Q: What does PBEsol give for the neutral rhodium vacancy in intermetallic Nb₃Rh in Pm-3n, No. 223 (32-atom supercell)?
A: The mean outward shift of the defect site's first shell of neighbours is -0.004 Å and the largest shift of a host atom is 0.017 Å.

Task: estimate the PBE result for the neutral tungsten vacancy in Li₂NiW₂O₈ (lithium nickel tungsten oxide) in P-1, No. 2 (26-atom supercell).
Answer: mean outward shift of the defect site's first shell of neighbours 0.289 Å and largest shift of a host atom 0.455 Å

Q: What does r²SCAN+D3(BJ) give for the neutral selenium vacancy (site 2 of 3) in As2 Se3 in C2/m, No. 12 (30-atom supercell)?
A: The mean outward shift of the defect site's first shell of neighbours is 0.082 Å and the largest shift of a host atom is 0.683 Å.

Q: What does r2SCAN give for a neutral arsenic-on-aluminum antisite in AlAs (aluminum arsenide) (54-atom supercell)?
A: The mean outward shift of the defect site's first shell of neighbours is 0.135 Å and the largest shift of a host atom is 0.135 Å.

Task: estimate the PBE result for a neutral Te-on-Zn antisite in defect chalcopyrite ZnGa2Te4 in I-4 (35-atom cell).
Answer: mean outward shift of the defect site's first shell of neighbours 0.361 Å and largest shift of a host atom 0.504 Å

Task: estimate the PBEsol result for a neutral Mo vacancy (site 1 of 2) in VMo3N4 in P-3m1 (32-atom cell).
Answer: mean outward shift of the defect site's first shell of neighbours 0.031 Å and largest shift of a host atom 0.167 Å

Q: What does rev-vdW-DF2 give for a neutral sulfur-on-tungsten antisite (site 1 of 4) in S1 Se7 W4 in P3m1, No. 156 (36-atom supercell)?
A: The mean outward shift of the defect site's first shell of neighbours is 0.079 Å and the largest shift of a host atom is 0.160 Å.

Task: estimate the r2SCAN result for the neutral tellurium vacancy (next to 2 Pb and 4 Sn) in Sn₃PbTe₄ (tin lead telluride) in Pm-3m, No. 221 (32-atom supercell).
Answer: mean outward shift of the defect site's first shell of neighbours -0.106 Å and largest shift of a host atom 0.262 Å